Simulation summary

demicheleite-(I) (bismuth thioiodide), (010) face, thickness t = 8.3 Å by PBEsol -> valence band maximum below the vacuum level 6.03 eV; vs experimental value: BiSI (Pnma): ionisation energy = 6.1 eV (approximate; BiOI contamination observed on sample surface)
In4AlP3As2(11-20) in R3m, no. 160, thickness t = 4.2 Å by PBEsol -> valence band maximum below the vacuum level 5.41 eV
α-molybdic anhydride in Pnma, no. 62, nanosheet, 2 monolayers by PBE -> valence band maximum below the vacuum level 8.44 eV; vs experimental value: MoO3 (Pnma): ionisation energy = 9.5 eV
TaW2ZrSe8 (tantalum tungsten zirconium selenide) in Pmm2, no. 25 by PBE+D3(BJ) -> cell volume per atom 21.2 A^3/atom
AgSiF6 in P-1, no. 2 by PBE+D3 -> density of states N(E) averaged over approximately EF ± 0.2 eV 0.686 states/eV per atom
B2PSb in P3m1, (11-20) surface, 5.2 Å film by r2SCAN -> work function φ 5.51 eV
In2GeSiO7 in Cm, no. 8, Al on the Ge site (Al_Ge), on 1 of 4 sublattice sites by AM05 -> calculated largest eigenvalue gap in the neighborhood of the Fermi level 2.284 eV, calculated HOMO-LUMO gap 0.264 eV
quartz (silicon(IV) oxide) in P3_221, no. 154 by GLLB-SC -> calculated bandgap 9.81 eV; vs experimental value: band gap = 9.0 eV (quartz, approximate)